{"compound": "gas-phase dissociation HCOOMe → OCH3 + HCO", "system": "parent molecule: methyl formate", "method": "r²SCAN-D4//ωB97X-D3(BJ)", "remark": "not checked against measurements", "bond dissociation energy at 0 K [eV]": 4.04}
{"compound": "unimolecular decomposition of GaClBr₂(g) to GaClBr(g) and Br(g)", "method": "r²SCAN-D4//ωB97X-D3(BJ)", "remark": "not checked against measurements", "bond dissociation energy at 0 K [eV]": 3.50}
{"compound": "gas-phase dissociation In(O)Me → InO + CH3", "method": "B2GP-PLYP-D3(BJ)//ωB97X-D3(BJ)", "remark": "not checked against measurements", "bond dissociation energy at 0 K [eV]": 2.33}
{"compound": "the gas-phase dissociation Al(iBu)2 → Al(iBu) + iBu", "method": "CCSD(T)//ωB97X-D3(BJ)", "remark": "not checked against measurements", "bond dissociation energy at 0 K [eV]": 1.76}
{"compound": "the gas-phase dissociation SnF4(SMe2) → SnF3(SMe2) + F", "method": "ωB97M-V//ωB97X-D3(BJ)", "remark": "not checked against measurements", "bond dissociation energy at 0 K [eV]": 4.67}
{"compound": "gas-phase dissociation GeMe2(CF3) → GeMe(CF3) + CH3", "method": "ωB97M-V//ωB97X-D3(BJ)", "remark": "not checked against measurements", "bond dissociation energy at 0 K [eV]": 2.00}
{"compound": "the gas-phase dissociation BaCl → Ba + Cl", "method": "B2GP-PLYP-D3(BJ)//ωB97X-D3(BJ)", "remark": "not checked against measurements", "bond dissociation energy at 0 K [eV]": 4.67}
{"compound": "Fe(CO)(NO)(g) dissociating to Fe(NO)(g) and CO(g)", "method": "B2GP-PLYP-D3(BJ)//ωB97X-D3(BJ)", "remark": "not checked against measurements; a ground state's spin is unsure", "bond dissociation energy at 0 K [eV]": 1.20}
{"compound": "the gas-phase dissociation SiCl(NCO) → Si(NCO) + Cl", "method": "ωB97M-V//ωB97X-D3(BJ)", "remark": "not checked against measurements", "bond dissociation energy at 0 K [eV]": 4.53}
{"compound": "the gas-phase dissociation Ru(allyl)I(CO)3 → Ru(allyl)I(CO)2 + CO", "method": "ωB97M-V//ωB97X-D3(BJ)", "remark": "not checked against measurements", "bond dissociation energy at 0 K [eV]": 1.35}
{"compound": "C₂F₃(g) dissociating to CF₂(g) and CF(g)", "system": "parent molecule: trifluorovinyl radical", "method": "B2GP-PLYP-D3(BJ)//ωB97X-D3(BJ)", "remark": "not checked against measurements", "bond dissociation energy at 0 K [eV]": 2.80}
{"compound": "unimolecular decomposition of RuH₃(g) to RuH₂(g) and H(g)", "method": "B2GP-PLYP-D3(BJ)//ωB97X-D3(BJ)", "remark": "not checked against measurements", "bond dissociation energy at 0 K [eV]": 2.45}
{"compound": "gas-phase dissociation MoCpMe(CO)3 → MoCp(CO)3 + CH3", "method": "ωB97M-V//ωB97X-D3(BJ)", "remark": "not checked against measurements", "bond dissociation energy at 0 K [eV]": 1.93}
{"compound": "the gas-phase dissociation IrBr → Ir + Br", "method": "B2GP-PLYP-D3(BJ)//ωB97X-D3(BJ)", "remark": "not checked against measurements; includes a large, rough spin-orbit shift", "bond dissociation energy at 0 K [eV]": 3.02}
{"compound": "gas-phase dissociation GaMe3(C2H4) → GaMe3 + C2H4", "method": "ωB97M-V//ωB97X-D3(BJ)", "remark": "not checked against measurements", "bond dissociation energy at 0 K [eV]": 0.22}
{"compound": "gas-phase dissociation BeMe2 → BeMe + CH3", "method": "ωB97M-V//ωB97X-D3(BJ)", "remark": "not checked against measurements", "bond dissociation energy at 0 K [eV]": 4.14}
{"compound": "gas-phase dissociation SeH(OiPr) → Se(OiPr) + H", "method": "ωB97M-V//ωB97X-D3(BJ)", "remark": "not checked against measurements", "bond dissociation energy at 0 K [eV]": 2.89}
{"compound": "gas-phase dissociation Me2C=CH2 → CH3C(CH2)2 + H", "system": "parent molecule: isobutene", "method": "r²SCAN-D4//ωB97X-D3(BJ)", "remark": "not checked against measurements", "bond dissociation energy at 0 K [eV]": 3.50}
{"compound": "gas-phase dissociation MoO2(OEt) → MoO2 + OEt", "method": "PBE0-D3(BJ)//ωB97X-D3(BJ)", "remark": "not checked against measurements; a structure keeps a stray imaginary mode", "bond dissociation energy at 0 K [eV]": 4.30}
{"compound": "unimolecular decomposition of BH(OH₂)(g) to B(OH₂)(g) and H(g)", "method": "PBE0-D3(BJ)//ωB97X-D3(BJ)", "remark": "not checked against measurements; a structure keeps a stray imaginary mode; the neutral has a lower form", "bond dissociation energy at 0 K [eV]": 3.47}
{"compound": "unimolecular decomposition of ReCl₃(g) to ReCl₂(g) and Cl(g)", "method": "PBE0-D3(BJ)//ωB97X-D3(BJ)", "remark": "not checked against measurements", "bond dissociation energy at 0 K [eV]": 3.33}
{"compound": "the gas-phase dissociation HfCl2Br → HfCl2 + Br", "method": "ωB97M-V//ωB97X-D3(BJ)", "remark": "not checked against measurements", "bond dissociation energy at 0 K [eV]": 4.27}
{"compound": "gas-phase dissociation ZnEt(NCO) → Zn(NCO) + C2H5", "method": "r²SCAN-D4//ωB97X-D3(BJ)", "remark": "not checked against measurements", "bond dissociation energy at 0 K [eV]": 2.84}
{"compound": "the gas-phase dissociation InMeCl → InMe + Cl", "method": "r²SCAN-D4//ωB97X-D3(BJ)", "remark": "not checked against measurements", "bond dissociation energy at 0 K [eV]": 2.99}
{"compound": "the gas-phase dissociation GeMeEt → GeMe + C2H5", "method": "PBE0-D3(BJ)//ωB97X-D3(BJ)", "remark": "not checked against measurements", "bond dissociation energy at 0 K [eV]": 2.48}
{"compound": "the gas-phase dissociation AlH2(NMe2) → AlH2 + NMe2", "method": "B2GP-PLYP-D3(BJ)//ωB97X-D3(BJ)", "remark": "not checked against measurements", "bond dissociation energy at 0 K [eV]": 4.08}
{"compound": "gas-phase dissociation BMe(NH3) → BMe + NH3", "method": "B2GP-PLYP-D3(BJ)//ωB97X-D3(BJ)", "remark": "not checked against measurements", "bond dissociation energy at 0 K [eV]": 0.33}
{"compound": "gas-phase dissociation NiCl2(SMe2) → NiCl(SMe2) + Cl", "method": "ωB97M-V//ωB97X-D3(BJ)", "remark": "not checked against measurements", "bond dissociation energy at 0 K [eV]": 3.16}
{"compound": "unimolecular decomposition of LaCl₂Br(g) to LaCl₂(g) and Br(g)", "method": "B2GP-PLYP-D3(BJ)//ωB97X-D3(BJ)", "remark": "not checked against measurements", "bond dissociation energy at 0 K [eV]": 4.66}
{"compound": "gas-phase dissociation Cu(acac) → Cu + acac", "system": "acac: acetylacetonato", "method": "B2GP-PLYP-D3(BJ)//ωB97X-D3(BJ)", "remark": "not checked against measurements", "bond dissociation energy at 0 K [eV]": 3.53}
{"compound": "the gas-phase dissociation NiPr → iPr + N", "system": "parent molecule: isopropylnitrene", "method": "B2GP-PLYP-D3(BJ)//ωB97X-D3(BJ)", "remark": "not checked against measurements", "bond dissociation energy at 0 K [eV]": 3.00}
{"compound": "Hf(NH₂)₃(g) dissociating to Hf(NH₂)₂(g) and NH₂(g)", "method": "ωB97M-V//ωB97X-D3(BJ)", "remark": "not checked against measurements; the spin-orbit correction may lower a closed shell slightly too much", "bond dissociation energy at 0 K [eV]": 4.25}